Calculated properties

| compound | case | method | C–O bond length in the adsorbate [Å] |
|---|---|---|---|
| Rh(CH2CHCH2)(CO)2 adsorbed on Si-terminated MnP-type RhSi(011) (axes b < a < c) precovered with 3.8 N(CH3)2 per nm² | slab cell with a surface area of 1.58 nm² | rev-vdW-DF2 | 1.19 |